DFT results

Formula	Space group	Case	Theory	Remark	Result
tetragonal Al₄Pt₃TiY₂	No. 115	neutral yttrium-on-platinum antisite (Y_Pt) (5-fold site), 30-atom cell	DFT (PBEsol)	-	density of states N(E) averaged over approximately EF ± 0.4 eV 0.622 states/eV per atom
trigonal Hf₆SiBi₂	No. 157	-	LAK	-	density of states N(E) averaged over approximately EF ± 0.4 eV 0.496 states/eV per atom
tetragonal GaCuSrN	No. 129	-	HSE06 hybrid DFT	-	density of states N(E) averaged over approximately EF ± 0.4 eV 0.230 states/eV per atom
VWSi4	P4/mmm	Ga substituting for Si (next to 5 Si, 1 V and 4 W), 1 in 16	optB88-vdW	-	density of states N(E) averaged over approximately EF ± 0.4 eV 0.343 states/eV per atom
NiCuSn4	P4/mmm	In substituting for Sn, 1 in 16	HSE06 hybrid DFT	-	density of states N(E) averaged over approximately EF ± 0.4 eV 0.322 states/eV per atom
tetragonal Al₄NiCoIr₂	No. 123	-	DFT (PBEsol)	-	density of states N(E) averaged over approximately EF ± 0.4 eV 0.414 states/eV per atom; spin polarization near EF 4.24 %; highest spin magnetic moment among all atomic sites 0.257 μ_B
Sr3Pt	P312	Y substituting for Sr, 1 in 18	HSE06 hybrid DFT	-	density of states N(E) averaged over approximately EF ± 0.4 eV 0.564 states/eV per atom
tetragonal Ni₂PtFe	No. 139	neutral nickel-site vacancy (V_Ni) (site 2 of 2), 48-atom cell	DFT (PBEsol)	-	density of states N(E) averaged over approximately EF ± 0.4 eV 0.906 states/eV per atom; spin polarization near EF -48.60 %; cell spin magnetic moment 56.32 μ_B; highest spin magnetic moment among all atomic sites 3.062 μ_B
Ba4BiSe2	I41/amd	neutral Bi interstitial, 28-atom cell	AM05	-	density of states N(E) averaged over approximately EF ± 0.4 eV 0.409 states/eV per atom
rhombohedral NbV₃Ta₃	No. 148	-	HSE06 hybrid DFT	doubtful: it relaxed to a cell whose proportions differ from the given one's by over 8%	density of states N(E) averaged over approximately EF ± 0.4 eV 1.025 states/eV per atom; enthalpy of mixing ΔH_mix from the R3̄ end members Ta₆Nb and V₆Nb 17.80 meV per atom
hexagonal Hf₂S	No. 194	strontium substituting for hafnium (Sr_Hf), 1 in 16	TM	-	density of states N(E) averaged over approximately EF ± 0.4 eV 0.381 states/eV per atom
A15 InNb₃	-	aluminum substituting for indium (Al_In), 1 in 8	HISS	-	density of states N(E) averaged over approximately EF ± 0.4 eV 0.992 states/eV per atom